Computed values

Task: estimate the G0W0 from r2SCAN (with r2SCAN's spin-orbit coupling added) result for OsSbS [P2₁/c].
Answer: calculated direct bandgap Eg,dir (G0W0 with SOC) 1.59 eV and lowest direct bandgap relative to the fundamental bandgap (one-shot GW with spin-orbit interaction) 0.09 eV

Q: What does G0W0 from r2SCAN (with r2SCAN's spin-orbit coupling added) give for defect chalcopyrite cadmium indium telluride [I4̄]?
A: The calculated direct bandgap Eg,dir (G0W0 with SOC) is 1.60 eV and the lowest direct bandgap relative to the fundamental bandgap (one-shot GW with spin-orbit interaction) is 0.00 eV.

Task: estimate the G0W0 from r2SCAN (with r2SCAN's spin-orbit coupling added) result for TaLiRb₂O₄ [I4̄].
Answer: calculated direct bandgap Eg,dir (G0W0 with SOC) 6.78 eV and lowest direct bandgap relative to the fundamental bandgap (one-shot GW with spin-orbit interaction) 0.00 eV

Q: What does G0W0 from r2SCAN (with r2SCAN's spin-orbit coupling added) give for Sr2YSbO6 [P21/c]?
A: The calculated direct bandgap Eg,dir (G0W0 with SOC) is 6.57 eV and the lowest direct bandgap relative to the fundamental bandgap (one-shot GW with spin-orbit interaction) is 0.07 eV.

Task: estimate the G0W0 from r2SCAN (with r2SCAN's spin-orbit coupling added) result for lutetium oxyiodide [P4/nmm].
Answer: calculated direct bandgap Eg,dir (G0W0 with SOC) 5.20 eV and lowest direct bandgap relative to the fundamental bandgap (one-shot GW with spin-orbit interaction) 0.17 eV

Q: What does G0W0 from r2SCAN (with r2SCAN's spin-orbit coupling added) give for PdBrCl [P21/m]?
A: The calculated direct bandgap Eg,dir (G0W0 with SOC) is 2.45 eV and the lowest direct bandgap relative to the fundamental bandgap (one-shot GW with spin-orbit interaction) is 0.32 eV.

Task: estimate the G0W0 from r2SCAN (with r2SCAN's spin-orbit coupling added) result for BiLaBa₂O₆ [R3̄].
Answer: calculated direct bandgap Eg,dir (G0W0 with SOC) 4.65 eV and lowest direct bandgap relative to the fundamental bandgap (one-shot GW with spin-orbit interaction) 0.45 eV

Task: estimate the G0W0 from r2SCAN (with r2SCAN's spin-orbit coupling added) result for CaBiO2I [I4mm].
Answer: calculated direct bandgap Eg,dir (G0W0 with SOC) 3.36 eV and lowest direct bandgap relative to the fundamental bandgap (one-shot GW with spin-orbit interaction) 0.15 eV

Q: What does G0W0 from r2SCAN (with r2SCAN's spin-orbit coupling added) give for sodium bismuth sulfide [C2/c]?
A: The calculated direct bandgap Eg,dir (G0W0 with SOC) is 0.68 eV and the lowest direct bandgap relative to the fundamental bandgap (one-shot GW with spin-orbit interaction) is 0.03 eV.

Task: estimate the G0W0 from r2SCAN (with r2SCAN's spin-orbit coupling added) result for Ga₂BaTe₄ [I4̄].
Answer: calculated direct bandgap Eg,dir (G0W0 with SOC) 2.49 eV and lowest direct bandgap relative to the fundamental bandgap (one-shot GW with spin-orbit interaction) 0.06 eV

Q: What does G0W0 from r2SCAN (with r2SCAN's spin-orbit coupling added) give for ScCsFr₂Br₆ [Fm3̄m]?
A: The calculated direct bandgap Eg,dir (G0W0 with SOC) is 6.48 eV and the lowest direct bandgap relative to the fundamental bandgap (one-shot GW with spin-orbit interaction) is 0.07 eV.

Q: What does G0W0 from r2SCAN (with r2SCAN's spin-orbit coupling added) give for tetragonal yttrium oxychloride?
A: The calculated direct bandgap Eg,dir (G0W0 with SOC) is 7.18 eV and the lowest direct bandgap relative to the fundamental bandgap (one-shot GW with spin-orbit interaction) is 0.03 eV.